Calculated properties

Ir(C$_2$H$_4$)$_2$(acac)/SiH$_4$ thermal ALD process for Ir on Ir(100), doses: 10 Pa for 2 s then 100 Pa for 10 s, with 5 s purges, acac: acetylacetonate | a mean-field microkinetic model on optB88-vdW//rev-vdW-DF2 (worse than guessing on published processes) (remark: this model missed its lab check; the precursor already loosens a ligand as it lands; the model has no sink for the precursor's carbon, so any that stays limits growth; no growth of Ir, with solid Si favoured; that may be false, as this functional puts deposition too far uphill) | net number of Ir atoms deposited per unit area per cycle at 100 °C 0.00 atoms/nm² | net number of Ir atoms deposited per unit area per cycle at 200 °C 0.00 atoms/nm² | net number of Ir atoms deposited per unit area per cycle at 300 °C 0.00 atoms/nm² | net number of Ir atoms deposited per unit area per cycle at 400 °C 0.00 atoms/nm²